First-principles data

| Formula | Symmetry | Method | Result |
|---|---|---|---|
| Mo5 V5 W2 | C2/m, No. 12 | r²SCAN | ρλ along the worst axis 10.2 ×10⁻¹⁶ Ω m² |
| double perovskite LiLa$_2$IrO$_6$ | - | r²SCAN | mean atoms-in-molecules (AIM) basin volume for Li 2.9 Å^3; mean atoms-in-molecules (AIM) basin volume for La 17.6 Å^3; mean atoms-in-molecules (AIM) basin volume for Ir 10.9 Å^3; mean atoms-in-molecules (AIM) basin volume for O 12.4 Å^3 |
| Fe2 Ge4 La3 Pd2 | Immm, No. 71 | r²SCAN | average volume per atom 20.9 Å^3/atom |
| Co2 Sn1 Ti2 | R$\bar{3}$m, No. 166 | r²SCAN | μ$_{0M}$ 0.18 T; spin polarisation at the Fermi level -1 % |
| CaV$_2$O$_6$·4H$_2$O | P$\bar{1}$, No. 2 | r²SCAN | CBM effective mass 8.80 m_e |
| Ga2 Se1 Si1 | I$\bar{4}$2d, No. 122 | r²SCAN | V$_{zz}$ at the Se nucleus 0.29 ×10²¹ V/m²; electric field gradient asymmetry η at the selenium nucleus 0.00 |
| K2 Li2 Se4 Th1 | C2/m, No. 12 | r2SCAN + spin-orbit coupling | valence-band spin splitting 0.00 meV; coefficient α of the SOC-induced valence-band spin splitting 0.00 eV Å; conduction-electron spin splitting 0.00 meV; spin-splitting parameter α of the conduction band 0.00 eV Å |
| C$_5$H$_{12}$Br$_3$Cu$_2$N | P$\bar{1}$, No. 2 | r2SCAN+rVV10 | mean atoms-in-molecules (AIM) basin volume for N 10.1 Å^3; mean atoms-in-molecules (AIM) basin volume for H 6.1 Å^3; mean atoms-in-molecules (AIM) basin volume for Cu 14.7 Å^3; mean atoms-in-molecules (AIM) basin volume for C 8.3 Å^3; mean atoms-in-molecules (AIM) basin volume for Br 33.9 Å^3 |
| Cs1 Se5 Si1 Ta1 | P$\bar{1}$, No. 2 | r2SCAN+rVV10 | theoretical direct band gap with SOC 0.60 eV |
| Cu1 In2 Sc3 | P4/mmm, No. 123 | r²SCAN | incompressibility 79 GPa |
| Ag3 Al1 Ga1 | Cmcm, No. 63 | r²SCAN | ε$_1$ at 633 nm -19; imaginary permittivity ε″ at 633 nm 20 |
| Cu2 O10 P2 U1 | C2/m, No. 12 | r2SCAN+U | average QTAIM charge of Cu 1.34 e; average QTAIM charge of U 3.15 e; average QTAIM charge of P 3.89 e; average QTAIM charge of O -1.36 e |
| As1 Cs2 In1 | Amm2, No. 38 | HSE | theoretical min. direct gap 0.67 eV; theoretical energy gap including spin-orbit interaction 0.63 eV |
| Pt1 Sn1 Ti6 | Pm$\bar{3}$, No. 200 | r²SCAN | density of states at the Fermi energy including spin-orbit interaction 1.01 per eV per atom |
| H2 Mg1 O8 S2 | P2$_1$/c, No. 14 | r²SCAN | average volume per atom 11.3 Å^3/atom |
| Rb2VOF5 | I4mm | r²SCAN | V$_{zz}$ at the Rb nucleus -1.83 ×10²¹ V/m²; electric field gradient asymmetry η at the rubidium nucleus 0.12; Rb NQCC (absolute value) 5.91 MHz; frequency of the uppermost Rb NQR line 2.96 MHz; V$_{zz}$ at the V nucleus -9.11 ×10²¹ V/m²; electric field gradient asymmetry η at the vanadium nucleus 0.00 |